Calculated properties

| Compound | Symmetry | System | Theory | Result |
|---|---|---|---|---|
| InGaAs2 | - | recoiling In atom, CuAu-ordered zinc blende structure, bonded to 4 As, 144-atom cell at 0 K, kicked along [1 0.68 -0.52], 62° from pointing at a bonded neighbour, on a line that passes 1.3 Å from the As atom 4.7 Å ahead, one trajectory after a recoil of 10.9 eV | r2SCAN molecular dynamics | distance of the struck atom from its site (at 7.84 fs) 0.33 Å; distance of the struck atom from its site (at 10.51 fs) 0.45 Å; distance of the struck atom from its site (at 15.95 fs) 0.67 Å; distance of the struck atom from its site (at 24.42 fs) 1.00 Å; distance of the struck atom from its site (at 33.28 fs) 1.34 Å; distance of the struck atom from its site (at 49.07 fs) 1.89 Å |
| GaSb | F-43m, no. 216 | Sb knock-on, E_PKA = 15.7 eV, one run, T = 0 K, 144 atoms, CN = 4 (Ga), initial velocity ≈3° off [110] and 33° off the PKA→bonded neighbor vector, impact parameter b = 0.2 Å to Sb 4.3 Å ahead | r2SCAN molecular dynamics | distance of the struck atom from its site (at 76.39 fs) 2.49 Å; distance of the struck atom from its site (at 117.43 fs) 2.89 Å; distance of the struck atom from its site (at 174.83 fs) 3.08 Å; distance of the struck atom from its site (at 257.33 fs) 2.96 Å; distance of the struck atom from its site (at 384.83 fs) 1.86 Å; distance of the struck atom from its site (at 579.79 fs) 1.28 Å |